Within r²SCAN, I_S-doped cubic ZnS (F-43m) at 1.56% S-site occupancy (4.0×10^20 cm^-3) (neutral dopants in a periodic supercell, undoped r2SCAN lattice parameters) (remark: not checked against measurements) is found to have a direction-averaged linear strain of the lattice at zero stress of 0.382 %, a dopant lattice expansion coefficient β = (Δa/a)/N of 9.57 Å3 and a calculated bandgap shift caused solely by the dopants' lattice strain of -0.053 eV.
BN in the cubic F-43m structure with 3.12% of the N atoms replaced by O (2.7×10²¹ cm⁻³) (neutral dopants in a periodic supercell, undoped r2SCAN lattice parameters) was studied in r²SCAN (remark: not checked against measurements), where its direction-averaged linear strain of the lattice at zero stress equals 0.101 %, its dopant lattice expansion coefficient β = (Δa/a)/N equals 0.38 Å3 and its calculated bandgap shift caused solely by the dopants' lattice strain equals -0.004 eV.